Computed values

α-cristobalite SiO2 (P41212), Ga substituting for Si, 25% Ga; SCAN; total magnetic moment per cell: 1 μB; maximum site-projected spin moment: 0.164 μB
Bi2GaAlO6 (R3), Ti substituting for Bi (site 1 of 2), 1 in 8; PW91+U; total magnetic moment per cell: 1 μB; maximum site-projected spin moment: 0.929 μB